First-principles data

We ran optB88-vdW//rev-vdW-DF2 on the bond scission H$_2$O(a) → OH(a) + H(a) on Mo(110) with an ethylbenzene adlayer of 1.7 molecules/nm² (1.75 nm² cell, PhEt: ethylbenzene) (remark: the same calculation in rev-vdW-DF2 missed its lab check on clean surfaces' barriers; the search may have missed a lower arrangement of the layer; any barrier to entering the layer is left out) and found that its energy of the activated complex relative to the reactant in the gas phase is -0.07 eV.
When the reaction SiH3N(CH3)2* → N(CH3)2* + SiH3* on Si-terminated CoSi2(111) precovered with 4.0 (Cp) per nm² (1.49 nm² cell) is calculated with RPBE//rev-vdW-DF2 (remark: the layer has a lower arrangement that the search missed; the barrier may be too high, as the path starts above the reactants' lowest state; the barrier may be too low, as DFT didn't follow the whole path), the energy of the activated complex relative to the reactant in the gas phase is 3.07 eV.
We ran optB88-vdW//rev-vdW-DF2 on adsorbed SiH$_3$N(CH$_3$)$_2$ splitting into adsorbed N(CH$_3$)$_2$ and adsorbed SiH$_3$ on the Si-terminated (10$\bar{1}$2) facet of TaSi$_2$, precovered with 7.9 CH$_3$O nm⁻² (1.53 nm² cell) (remark: the same calculation in rev-vdW-DF2 missed its lab check on clean surfaces' barriers; the layer has a lower arrangement that the search missed; the surface itself rearranges; counts from the reactant's rearranged layer; the top may be too high, as its layer is in a higher form than the reactant's; the search may have missed a lower arrangement of the layer; may include a further rebuilding of the surface; only an estimate, as no saddle converged) and found that its energy of the activated complex relative to the reactant in the gas phase is 1.13 eV.
We ran rev-vdW-DF2 on the reaction Ir(cod)(Cp)* → Ir(Cp)* + cod* on Ir(211) precovered with 1.6 (Cp) per nm² (1.82 nm² cell, cod: 1,5-cyclooctadiene) (remark: this method missed its lab check on clean surfaces' barriers; the barrier may be far too high, as the path may not begin at the reactant's lowest pose; the path may rise further; any barrier to entering the layer is left out; only an estimate, as no saddle converged) and found that its energy of the activated complex relative to the reactant in the gas phase is -0.21 eV.